Compound	System	Theory	Shortest distance from the molecule's Hf to an inhibitor's H [Å]	Height of the precursor's Hf above the undisturbed layer's top heavy atom [Å]	Net Bader charge of the adsorbed molecule [e]
bare W(110)	tetrakis(dimethylamido)hafnium adsorbed on a full inhibitor layer of butanoic acid (bound by nPrCOOH → C4H7O* + O* + ½ H2; 4.0 per nm²), 1.48 nm² cell	r²SCAN+rVV10	3.35	1.4	0.03
bare Cu(111)	HfI4 adsorbed on a full inhibitor layer of butanethiol (bound by BuSH → C4H9S* + ½ H2; 6.1 per nm²), 1.48 nm² cell	r²SCAN+rVV10	3.40	4.2	-0.04